crystal; symmetry; system; functional; remark; result; experimental value
Mg3ZnO2S2; C2; -; DFT-LDA; -; mixing enthalpy with respect to I-42d Zn2OS and I-42d Mg2OS -0.633 meV per atom; -
K2BeGeTe4; I-4; +1% biaxial strain in the (001) plane; DFT (PBEsol); -; "lowest optical phonon frequency at Γ (imaginary shown as negative) 35.76 cm^-1; direction-averaged optical dielectric constant 8.029; static refractive index n(0) averaged over directions 2.833"; -
cesium zinc phosphide CsZnP; P63/mmc; -; LAK; -; electron effective mass m* 0.39 m0; -
CdHg2Zn2Se5; I-4m2; +1% biaxial strain in the (001) plane; PET-OMat-S (machine-learned potential); -; lowest optical phonon frequency at Γ (imaginary shown as negative) 24.07 cm^-1; -
magnesiocoulsonite (MgV2O4); -; +1% (001) biaxial strain; r2SCAN meta-GGA; not the ground state; "calculated density 4.280 g/cm^3; average nearest-neighbor distance ⟨dNN⟩ 1.973 Å; min. Mg–1NN distance 1.958 Å; largest Mg–ligand distance in the first coordination shell 1.958 Å; out-of-plane strain normal to (001) -2.061 %"; unstrained MgV2O4 (magnesiocoulsonite, spinel, Fd-3m): density 4.31 g/cm³ (natural mineral)
Sc-Ru-Co compound Sc2RuCo; Fm-3m; -; DFT (PBEsol); -; "average electron speed at the Fermi level 5.357 10⁵ m/s; direction-averaged ωp 5.972 eV; direction-averaged ρλ 8.884 10⁻¹⁶ Ω m²"; -
calcium zinc oxide Ca2ZnO3; Immm; -; rigid-ion Morse (force field); -; K0 117 GPa; -
Hf-Ir-Sn compound HfIrSn; F-43m; -; RPA@r²SCAN; -; formation enthalpy -0.73 eV atom⁻¹; -
ordered Ba0.2Ca0.8Te; C2/m; -; DFT (PBEsol); -; "lattice constant a 15.07 Å; unit cell dimension b 4.540 Å; lattice parameter c 11.15 Å; calculated density 4.679 g/cm^3; average nearest-neighbor distance ⟨dNN⟩ 3.154 Å; interaxial angle β in the conventional cell 119.5 degrees"; -
ordered Cs0.5Na0.5H; R3m; -; HSE06 hybrid DFT; -; formation enthalpy -0.09 eV atom⁻¹; -
barium tin telluride BaSnTe2; R-3m; -; DFT (PBEsol); without LO-TO splitting; top zone-centre optical mode 117 cm^-1; -
LiIn2SbS2; I-4m2; -; r2SCAN meta-GGA; -; "mean phonon thermal conductivity κph at a temperature of 300 K 9.036 W/(m K); in-plane (⊥ c) lattice thermal conductivity at 300 K 11.44 W/(m K); κL,c(300 K) 4.226 W/(m K); mean phonon thermal conductivity κph at 300 K, excluding phonon-isotope scattering 9.075 W/(m K)"; -
lanthanum platinum germanide LaPt2Ge2; I4/mmm; lattice fixed to that of LaNi2Ge2; HSE06 hybrid DFT; -; D(E) averaged from about 0.2 eV below to about 0.2 eV above EF 0.473 states/eV per atom; -
Sr-Ni-Au-Ga compound SrNiAuGa; R3m; -; r2SCAN meta-GGA; -; mean atomic volume 21.6 Å³ per atom; -
Cd2HgZnS4; Cm; -; WC; -; hole conductivity effective mass (directional harmonic mean) 0.252 m0; -
Cu2ZnSiSTe3; Cm; -; DFT (PBEsol); doubtful: the gap is so narrow that the bands may be inverted; hole conductivity effective mass (directional harmonic mean) 0.193 m0; -